{"formula": "tetragonal YIr₂CuB", "sg": "P4/mmm", "xc": "r²SCAN", "Y-4d N(EF) per eV per Y atom": 0.090, "Ir-5d N(EF) per eV per Ir atom": 0.15, "Cu-3d N(EF) per eV per Cu atom": 0.046, "B-2p N(EF) per eV per B atom": 0.10}
{"formula": "ZrTc2", "sg": "P63/mmc", "xc": "r²SCAN", "interband ε2 at 3 eV": 24, "interband ε2 at 5 eV": 14}
{"formula": "tetragonal NiPt₉Zn₂", "sg": "P4/mmm", "xc": "r²SCAN", "3d orbital population per Ni atom (occupied states)": 8.7, "centroid of the occupied Ni 3d PDOS (EF = 0) [eV]": -1.99, "5d orbital population per Pt atom (occupied states)": 9.0, "centroid of the occupied Pt 5d PDOS (EF = 0) [eV]": -3.48, "3d orbital population per Zn atom (occupied states)": 10, "centroid of the occupied Zn 3d PDOS (EF = 0) [eV]": -7.23}
{"formula": "monoclinic La₃Ga₂Al₄", "sg": "C2/m", "xc": "r²SCAN", "5d orbital population per La atom (occupied states)": 2.1, "centroid of the occupied La 5d PDOS (EF = 0) [eV]": -1.54, "4f orbital population per La atom (occupied states)": 0.1, "centroid of the occupied La 4f PDOS (EF = 0) [eV]": -1.36, "4s orbital population per Ga atom (occupied states)": 1.0, "centroid of the occupied Ga 4s PDOS (EF = 0) [eV]": -6.61}
{"formula": "hexagonal Y₁₅Si₉C", "sg": "P6₃mc", "xc": "r²SCAN", "volume per atom [Å³ per atom]": 23.9}
{"formula": "C2H6BaN8O4", "sg": "C2/c", "xc": "r2SCAN+rVV10", "C46 [GPa]": -2.3}
{"formula": "orthorhombic Co₂OF₃", "sg": "Cmcm", "xc": "HSE", "computed energy gap [eV]": 2.35}
{"formula": "Ba2Rh2Sn", "sg": "C2/c", "xc": "r²SCAN", "heat of formation [eV per atom]": -0.50}
{"formula": "Ti3Pd2Si3", "sg": "Cmcm", "xc": "r²SCAN", "remark": "metallic, and in good metals electrons carry most of the heat", "B/G ratio": 2.20, "speed of longitudinal sound waves [km/s]": 6.62, "shear wave velocity [km/s]": 3.52, "average sound velocity [km/s]": 3.94, "Debye temp. [K]": 476, "minimum lattice thermal conductivity [W/(m K)]": 1.3}
{"formula": "hexagonal CeRh₃B₂", "sg": "P6/mmm", "xc": "r²SCAN", "C11 [GPa]": 377, "C12 [GPa]": 103, "C13 [GPa]": 181, "C33 [GPa]": 297, "C44 [GPa]": 112}
{"formula": "TaCo4Al3", "sg": "I4/mmm", "xc": "r²SCAN", "C11 [GPa]": 365, "C12 [GPa]": 91.2, "C13 [GPa]": 136, "C33 [GPa]": 322, "C44 [GPa]": 140, "C66 [GPa]": 95.8}
{"formula": "Tl2NiHfO6", "sg": "R3", "xc": "r2SCAN+U", "ab-plane hole mass [mₑ]": 2.5, "m*h,∥c [mₑ]": 6.5}
{"formula": "rhombohedral ordered Ba₀.₅Sr₀.₅Te₀.₅Se₀.₅", "sg": "R3m", "xc": "r2SCAN+rVV10", "shortest Sr–Se distance [Å]": 3.20, "shortest Ba–Se distance [Å]": 3.30, "shortest Sr–Te distance [Å]": 3.32}
{"formula": "tetragonal Tl₂CdBr₂F₂", "sg": "I4/mmm", "xc": "r2SCAN+rVV10", "energy separation ΔE to the next valence band [eV]": 0.05}
{"formula": "tetragonal sodium beryllium phosphate", "sg": "I-4", "xc": "r2SCAN shifted to the HSE06 gap", "absorption threshold for vertical transitions at α = 1 μm⁻¹ [eV]": 8.84, "computed E_onset − Eg [eV]": 1.05, "absorption threshold for vertical transitions at α = 10 μm⁻¹ [eV]": 9.33, "direct absorption coefficient at 589 nm [per μm]": 0.00, "η_max of an ideal 0.5 μm thick solar cell (direct transitions only) [%]": 0.0}
{"formula": "orthorhombic Zr₂RuPt₅", "sg": "Pbam", "xc": "r²SCAN", "interband ε2 averaged over 800–2500 nm": 27}